ordered In0.6Al0.4P [R3m, No. 160] by DFT (PBEsol) -> C13 41.40 GPa, C33 141.4 GPa, C44 31.97 GPa, ν_VRH 0.287, estimated Vickers hardness (empirical correlation) 5.524 GPa, isotropic aggregate V_P 5.579 km s⁻¹
MoWC [P3m1, No. 156] by DFT (PBEsol) -> C13 232.2 GPa, C33 527.7 GPa, C44 156.2 GPa, ν_VRH 0.280, isotropic aggregate V_P 6.330 km s⁻¹, polycrystalline transverse sound velocity 3.500 km s⁻¹
Al2InP2As [P3m1, No. 156] by DFT (PBEsol) -> C13 41.39 GPa, C33 143.9 GPa, C44 33.94 GPa
NiMo [P4/mmm, No. 123] by DFT (PBEsol) -> C13 217.8 GPa, C33 331.0 GPa, C44 157.7 GPa
AlCrMo [I4mm, No. 107] by DFT (PBE) (remark: doubtful) -> C13 132.1 GPa, C33 261.7 GPa, C44 74.79 GPa, ν_VRH 0.303, isotropic aggregate V_P 6.572 km s⁻¹, polycrystalline transverse sound velocity 3.491 km s⁻¹
Li3AgCl3Br [I4mm] by DFT (PBE) -> C13 21.81 GPa, C33 24.87 GPa, C44 11.28 GPa
ordered K0.4Na0.6Cl [I4/mmm, No. 139] by DFT (r2SCAN) -> C13 8.07 GPa, C33 53.18 GPa, C44 9.02 GPa, ν_VRH 0.259, isotropic aggregate V_P 4.361 km s⁻¹, polycrystalline transverse sound velocity 2.487 km s⁻¹
GaBP2 [P3m1, No. 156] by DFT (PBE) -> C13 35.72 GPa, C33 291.7 GPa, C44 65.34 GPa, ν_VRH 0.196, estimated Vickers hardness (empirical correlation) 11.86 GPa, isotropic aggregate V_P 7.508 km s⁻¹
Ti2CO [R-3m] by DFT (PBEsol) -> C13 149.2 GPa, C33 413.0 GPa, C44 154.5 GPa, ν_VRH 0.249, isotropic aggregate V_P 9.160 km s⁻¹, polycrystalline transverse sound velocity 5.296 km s⁻¹
ordered Zr0.5Ti0.5S [P4mm, No. 99] by DFT (PBEsol) -> C13 73.19 GPa, C33 169.6 GPa, C44 36.79 GPa, ν_VRH 0.301, isotropic aggregate V_P 6.165 km s⁻¹, polycrystalline transverse sound velocity 3.292 km s⁻¹
MoHfN2 [P-6m2, No. 187] by DFT (PBEsol) -> C13 222.4 GPa, C33 508.9 GPa, C44 110.7 GPa, ν_VRH 0.317, isotropic aggregate V_P 6.405 km s⁻¹, polycrystalline transverse sound velocity 3.319 km s⁻¹
ordered Cs0.5K0.5Br [R-3m, No. 166] by DFT (PBE) -> C13 8.97 GPa, C33 17.76 GPa, C44 8.71 GPa
ZnSiN2 [P3m1, No. 156] by DFT (PBE) -> C13 76.89 GPa, C33 367.6 GPa, C44 72.30 GPa
ordered In0.2Ga0.4Al0.4As [I-4m2, No. 119] by DFT (PBEsol) -> C13 50.53 GPa, C33 101.3 GPa, C44 47.93 GPa
TiSiC2 [P63mc, No. 186] by DFT (PBE) -> C13 116.7 GPa, C33 256.7 GPa, C44 53.59 GPa, ν_VRH 0.309, isotropic aggregate V_P 8.949 km s⁻¹, polycrystalline transverse sound velocity 4.701 km s⁻¹
CuAgCl2 [P3m1, No. 156] by DFT (PBE) -> C13 33.66 GPa, C33 67.01 GPa, C44 4.70 GPa, ν_VRH 0.419, isotropic aggregate V_P 3.195 km s⁻¹, polycrystalline transverse sound velocity 1.190 km s⁻¹